Calculated properties

According to HSE06+SOC, the GaAs0.375Sb0.625–In0.375Al0.3125Ga0.3125As heterointerface, coherently strained to (001)-oriented In0.375Al0.3125Ga0.3125As has a CBM of the second layer relative to the first layer of -0.216 eV, a VBM of the first layer relative to the second layer of 0.785 eV, a calculated band gap Eg of the first layer of 0.684 eV and a calculated band gap Eg of the second layer of 1.25 eV. According to r2SCAN+rVV10, a Pnma PtSi(100)/I-4 Cu2ZnSnSe4(100) junction has a shortest nearest-neighbour distance across the interface of 2.26 angstrom and a dipole potential step across the interface of 0.248 eV.